Calculated properties

Calculations on SrPt2Sb2 in I4/mmm, #139 with r2SCAN yield an interband ε2 (0.5 eV) of 41, an interband ε2 (0.75 eV) of 16, an interband ε2 (1 eV) of 9.4, an interband ε2 (1.25 eV) of 8.4, an interband ε2 (1.5 eV) of 12 and an interband ε2 (2 eV) of 19. With r2SCAN, we obtain for CrMn3Co4 in I4/mmm an interband ε2 (3 eV) of 21 and an interband ε2 (5 eV) of 7.9. Calculations on Ru2GaSn in Fm-3m with r2SCAN yield an interband ε2 (0.5 eV) of 16, an interband ε2 (0.75 eV) of 4.9, an interband ε2 (1 eV) of 2.5, an interband ε2 (1.25 eV) of 2.5, an interband ε2 (1.5 eV) of 4.0 and an interband ε2 (2 eV) of 12. Calculations on Ti6IrC4 in Cmcm, #63 with r2SCAN yield an interband ε2 (3 eV) of 16 and an interband ε2 (5 eV) of 11.